| Compound | Space group | Case | Functional | Energy relative to the unstrained cell [meV/atom] | Mean in-plane stress, positive in tension [GPa] |
|---|---|---|---|---|---|
| ordered Ba0.5Sr0.5Hf0.5Ti0.5O3 | P4/nmm, #129 | under biaxial strain of -2.25% in the (001) plane, other dimensions fixed | GGA-PBE | 18.19 | -10.10 |